Ti$_{2}$WNi in P4/mmm | PBEsol | ρ(300 K): 24.5 μΩ·cm
HfTiGa2 in P4/mmm, #123 | PBEsol | ρ(300 K): 18.6 μΩ·cm
LaTiN2 in R-3m | PBEsol | ρ(300 K): 22.0 μΩ·cm
Nb$_{5}$MoC$_{3}$N$_{3}$ in P3m1 | PBEsol | ρ(300 K): 27.7 μΩ·cm
HfTiCN in I41md, on the lattice of HfZrCN | PBEsol | ρ(300 K): 37.4 μΩ·cm
Ba2Al4Si3Sn in P-4m2 | r²SCAN | ρ(300 K): 24.0 μΩ·cm
Lu2AuCuGe2 in P3m1, on the lattice of Y2AuCuGe2 | r²SCAN (remark: doubtful) | ρ(300 K): 92.2 μΩ·cm
NbWIr$_{6}$ in P$\bar{6}$m2 | PBEsol | ρ(300 K): 13.3 μΩ·cm
copper germanide in P6$_{3}$/mmc | PBEsol | ρ(300 K): 7.5 μΩ·cm
IrRh$_{3}$ in P$\bar{6}$m2 | PBEsol | ρ(300 K): 9.1 μΩ·cm
InPt$_{2}$Te$_{3}$ in P$\bar{3}$m1 | r²SCAN | ρ(300 K): 20.6 μΩ·cm
LuAg2 in I4/mmm | PBEsol | ρ(300 K): 7.4 μΩ·cm